We ran GGA-PBEsol on HfNbIr2O8 (space group C2/m) (+1% uniaxial strain along [001]) and found that its V/N is 11.3 Å3/atom. We ran GGA-PBEsol on Fe2OSe (space group Cmmm, orthorhombic) (+1% isotropic strain within the (001) plane) and found that its length of lattice vector a is 5.478 angstrom, its b is 5.494 angstrom, its lattice parameter c is 3.509 angstrom, its density ρ is 6.500 g/cm3, its average distance from each atom to its closest neighbor is 2.108 angstrom and its smallest first-neighbour distance of iron is 1.939 angstrom. We ran MACE-MPA-0 (machine-learned potential) on Y2TaNbO8 (space group C2, monoclinic) (-0.75% uniaxial strain parallel to [001]) and found that its lowest optical phonon frequency at Γ (imaginary shown as negative) is 112.2 cm-1. We ran GGA-PBEsol on a sheet of PtTe2 and found that its E_vac − E_VBM is 4.76 eV.